First-principles data

When orthorhombic Cu2 I3 Li1 in Imm2 (gap: HSE06, wavelength: 589, thickness: 500) is calculated with HSE06, changed by as much as spin-orbit coupling changes PBE's, the calculated energy gap including spin-orbit interaction is 3.19 eV.

When orthorhombic Ag1 F16 Li3 O8 Re4 in Pmm2 is calculated with HSE06, the calculated energy gap including spin-orbit interaction is 2.19 eV.

We ran HSE06 on orthorhombic Al1 Ge6 O16 V1 in Pmmm and found that its calculated energy gap including spin-orbit interaction is 2.38 eV.

We ran HSE06, changed by as much as spin-orbit coupling changes PBE's on orthorhombic F2 Te1 Th1 in Pmmn (gap: HSE06, wavelength: 589, thickness: 500) and found that its calculated energy gap including spin-orbit interaction is 1.84 eV.

When PbThF8 in P-1 (gap: HSE06, wavelength: 589, thickness: 500) is calculated with HSE06, changed by as much as spin-orbit coupling changes PBE's, the calculated energy gap including spin-orbit interaction is 4.88 eV.

When monoclinic Hg1 O7 U2 in C2/m (gap: HSE06, wavelength: 589, thickness: 500) is calculated with HSE06, changed by as much as spin-orbit coupling changes PBE's, the calculated energy gap including spin-orbit interaction is 2.81 eV.

When LaTiSbO6 in P312 (temperature: 300, carriers: electrons, doping: 19) is calculated with r2SCAN, the calculated energy gap including spin-orbit interaction is 3.48 eV.